First-principles data

Co2WSi3 (P-4m2)
functional: MVS
me*: 0.58 m_e